DFT results

formula & functional & energy change from the start [eV] \\
\hline
Si: the Si(001) surface with 1 As, 2 P and 2 H added, structure aac366 & PBEsol & 0.79 \\
HfO2: polar orthorhombic HfO2 with 1 N added and 3 O removed, in charge state −1, structure e82ba4 & DFT-r2SCAN & -0.79 \\